DFT results

With r²SCAN + SOC, we obtain for electrons in WNa₆P₄ (space group P6₃mc, hexagonal) (remark: The undoped crystal's own electrons and holes change the coefficient by 10 μV/K or more up to 10¹⁸ per cm³ at 900 K, and the second set's often at heavier doping and lower temperature too. Those values hang on the gap, and on giving electrons and holes the same relaxation time. r2SCAN usually makes a gap too narrow. HSE06 gives these bands a gap of 1.80 eV) a (S²σ/τ)_max at T = 300 K of 9.9 ×10¹⁰ W/(m K² s), a (S²σ/τ)_max at T = 600 K of 17 ×10¹⁰ W/(m K² s) and a (S²σ/τ)_max at T = 900 K of 20 ×10¹⁰ W/(m K² s).